{"formula": "ordered PbZr0.25Ti0.75O3", "sg": "#107", "case": "H_i center", "xc": "HSE06 hybrid DFT", "trap level Et − Ev (+/0) [eV]": 2.96, "trap depth Ec − Et (+/0) [eV]": 0.37, "trap level Et − Ev (0/-) [eV]": 3.11, "trap depth Ec − Et (0/-) [eV]": 0.22}